Simulation summary

- BaBe2ZnB2O6F2 (space group P-3), N substituting for O (N_O), dopant: N, 5.56%: GW (G0W0@r2SCAN) calculated HOMO-LUMO energy gap ΔEHL 3.928 eV
- Ga8Te2Se5S (space group P1), Bi substituting for Te (Bi_Te) (site 2 of 2), site fraction 1/4: rVV10 (remark: doubtful: the moment doesn't fit the electron count, so bands are partly filled on this k-mesh) calculated HOMO-LUMO energy gap ΔEHL 0.000 eV
- Cu2PtC6N8H6 (space group P-3m1), neutral H vacancy (V_H), supercell size: 69 atoms: HSE06+D3(BJ) calculated HOMO-LUMO energy gap ΔEHL 2.610 eV, total spin magnetic moment of the cell 1 Bohr magnetons, maximum spin magnetic moment on a single atom 0.473 Bohr magnetons
- RbK2LaBr6 (space group R3), neutral La vacancy (V_La), supercell size: 40 atoms: RS-DDH calculated HOMO-LUMO energy gap ΔEHL 3.748 eV, total spin magnetic moment of the cell 3 Bohr magnetons, maximum spin magnetic moment on a single atom 0.456 Bohr magnetons